Crystal; Symmetry; Functional; Result
LaSc2NiRh2Sn3; Amm2; r2SCAN meta-GGA; "unscreened plasma energy of free electrons 3.13 eV; least unscreened plasma energy over polarisations 2.17 eV; lowest plasmon 13.87 eV; sunlight absorbed by an opaque piece 46 %; daylight through a 10 nm film 22 %; width of hyperbolic range 0.00 eV"
rhombohedral Al2Cu15Y2; #166; r2SCAN meta-GGA; "unscreened plasma energy of free electrons 4.79 eV; least unscreened plasma energy over polarisations 4.67 eV; lowest plasmon 12.53 eV; plasmonic quality −ε1/ε2 at 633 nm 0.97; sunlight absorbed by an opaque piece 25 %; daylight through a 10 nm film 33 %"
tetragonal AgCuIr; #129; r2SCAN meta-GGA; "unscreened plasma energy of free electrons 5.27 eV; least unscreened plasma energy over polarisations 4.08 eV; lowest plasmon 23.45 eV; plasmonic quality −ε1/ε2 at 633 nm 0.60; sunlight absorbed by an opaque piece 30 %; daylight through a 10 nm film 17 %"
tetragonal Ba2Bi; #139; r2SCAN+rVV10; "unscreened plasma energy of free electrons 1.91 eV; least unscreened plasma energy over polarisations 0.53 eV; lowest plasmon 8.97 eV; sunlight absorbed by an opaque piece 66 %; daylight through a 10 nm film 35 %; width of hyperbolic range 0.22 eV"
orthorhombic B2MnMo; #38; r2SCAN meta-GGA; "unscreened plasma energy of free electrons 2.38 eV; least unscreened plasma energy over polarisations 2.26 eV; lowest plasmon 23.91 eV; sunlight absorbed by an opaque piece 42 %; daylight through a 10 nm film 17 %; width of hyperbolic range 0.00 eV"
monoclinic Ga5Mg; #8; r2SCAN meta-GGA; "unscreened plasma energy of free electrons 8.90 eV; least unscreened plasma energy over polarisations 8.65 eV; lowest plasmon 13.56 eV; plasmonic quality −ε1/ε2 at 633 nm 1.8; sunlight absorbed by an opaque piece 11 %; daylight through a 10 nm film 9 %"
tetragonal CaFeRuSi2; #119; r2SCAN meta-GGA; "unscreened plasma energy of free electrons 3.82 eV; least unscreened plasma energy over polarisations 3.59 eV; lowest plasmon 17.39 eV; sunlight absorbed by an opaque piece 49 %; daylight through a 10 nm film 27 %; width of hyperbolic range 0.00 eV"
HfZrZn2In; Amm2; r2SCAN meta-GGA; "unscreened plasma energy of free electrons 3.50 eV; least unscreened plasma energy over polarisations 3.17 eV; lowest plasmon 14.51 eV; sunlight absorbed by an opaque piece 46 %; daylight through a 10 nm film 23 %; width of hyperbolic range 0.00 eV"
monoclinic AgAuTe2; #12; r2SCAN+rVV10; "unscreened plasma energy of free electrons 5.07 eV; least unscreened plasma energy over polarisations 3.18 eV; lowest plasmon 14.80 eV; plasmonic quality −ε1/ε2 at 633 nm 0.37; sunlight absorbed by an opaque piece 37 %; daylight through a 10 nm film 35 %"
tetragonal Ag4Ba2GaSn3; #115; r2SCAN meta-GGA; "unscreened plasma energy of free electrons 4.71 eV; least unscreened plasma energy over polarisations 3.97 eV; lowest plasmon 10.77 eV; plasmonic quality −ε1/ε2 at 633 nm 0.66; sunlight absorbed by an opaque piece 38 %; daylight through a 10 nm film 47 %"
monoclinic Pd6RuTa2; #12; r2SCAN meta-GGA; "unscreened plasma energy of free electrons 3.53 eV; least unscreened plasma energy over polarisations 3.13 eV; lowest plasmon 10.25 eV; sunlight absorbed by an opaque piece 38 %; daylight through a 10 nm film 16 %; width of hyperbolic range 0.00 eV"
tetragonal BiY2; #129; r2SCAN+rVV10; "unscreened plasma energy of free electrons 2.89 eV; least unscreened plasma energy over polarisations 1.42 eV; lowest plasmon 13.54 eV; sunlight absorbed by an opaque piece 56 %; daylight through a 10 nm film 38 %; width of hyperbolic range 0.10 eV"
monoclinic NbPdSi; #11; r2SCAN meta-GGA; "unscreened plasma energy of free electrons 2.04 eV; least unscreened plasma energy over polarisations 1.81 eV; lowest plasmon 19.55 eV; sunlight absorbed by an opaque piece 46 %; daylight through a 10 nm film 20 %; width of hyperbolic range 0.00 eV"
monoclinic IrLa3Ni; #12; r2SCAN meta-GGA; "unscreened plasma energy of free electrons 2.59 eV; least unscreened plasma energy over polarisations 2.34 eV; lowest plasmon 10.30 eV; sunlight absorbed by an opaque piece 45 %; daylight through a 10 nm film 28 %; width of hyperbolic range 0.00 eV"
rhombohedral Ag2Pd7Y3; #166; r2SCAN meta-GGA; "unscreened plasma energy of free electrons 3.06 eV; least unscreened plasma energy over polarisations 2.91 eV; lowest plasmon 8.44 eV; plasmonic quality −ε1/ε2 at 633 nm 0.23; sunlight absorbed by an opaque piece 38 %; daylight through a 10 nm film 23 %"
hexagonal AsPtTm; #194; r2SCAN meta-GGA; "unscreened plasma energy of free electrons 3.29 eV; least unscreened plasma energy over polarisations 2.74 eV; lowest plasmon 15.06 eV; sunlight absorbed by an opaque piece 51 %; daylight through a 10 nm film 35 %; width of hyperbolic range 0.03 eV"